Simulation summary

DFT-PBE predicts that 1T-HfS2 has a harmonic average of the effective mass of holes over crystal directions of 0.629 m_0.
DFT-PBE predicts that NiCuAl (F-43m) has an electronic density of states near the Fermi level (within about 0.2 eV) of 0.568 states/eV per atom and a mean carrier speed at the Fermi energy of 6.861 10⁵ m/s.
r²SCAN+rVV10 gives H2SeO4 (P2_12_12_1) (remark: doubtful) a harmonic average of the effective mass of holes over crystal directions of 4.434 m_0.
MS2 gives ordered In0.5Ga0.5P (P3m1) an average volume per atom of 23.1 Å3/atom.
DFT (r2SCAN) predicts that MnSnN2 (C2/m) (remark: doubtful: it includes the strain energy of another functional's geometry) has an enthalpy of formation of -0.11 eV/atom.
DFT (r2SCAN) predicts that NaNbWO6 (Imma) has an average volume per atom of 15.4 Å3/atom.
SevenNet-0 (machine-learned potential) predicts that ZnBi2SnO6 (R3) has a min. optical phonon freq. at Γ (imag. as negative) of 80.33 cm-1.
vdW-DF-C09 predicts that Hf2Zr2C3N (R-3m) (under biaxial strain of +0.5% in the (0001) plane) has an electronic density of states near the Fermi level (within about 0.2 eV) of 0.147 states/eV per atom.